half-Heusler YNiBi(100) surface (space group F-43m), another cut, no spin by r²SCAN+rVV10 (remark: may be polar) → specific surface energy 1.4 J/m²
Cd2I3(10-10) surface (space group P-3m1) by r²SCAN+rVV10 → specific surface energy 0.2 J/m²
PbMg2I6(11-22) surface (space group P-31m) by r²SCAN+rVV10 → specific surface energy 0.2 J/m²
CsTaSe3(11-21) surface (space group P63/mmc) by PBE (remark: perhaps lowered by a distortion) → specific surface energy 0.1 J/m²
Zn2SnS4 (space group I-4), (121) surface by r²SCAN+rVV10 → specific surface energy 0.8 J/m²
LiMgPdSn(111) surface (space group F-43m) by r²SCAN+rVV10 → specific surface energy 1.0 J/m²
B-Ta2O5(100) surface (space group C2/c) by r2SCAN → specific surface energy 1.0 J/m²
1T-GeI2(0001) surface by r²SCAN+D4 → specific surface energy 0.1 J/m²